DFT results

monoclinic O2Zr, defect pair of a chlorine substitutional on oxygen and a scandium substitutional on zirconium, charge +1, spin 1/2, on the O site with 3 Zr at a mean 2.09 Å, about C1 symmetry, nucleus: Cl with 3 O at 2.40 to 2.73 Å, 1 Sc at 2.41 Å and 3 Zr at 2.54 to 3.09 Å, part of the defect, 2.4 Å from the atom with the most spin by DD-PBE0 on HSE06 geometries (remark: this charge is never the stable one; the isotropic part lacks core polarization) -> ³⁵Cl isotropic hyperfine coupling constant 64.4 MHz, axial part b of the chlorine-35 hyperfine interaction (where A∥ = a + 2b) 23.9 MHz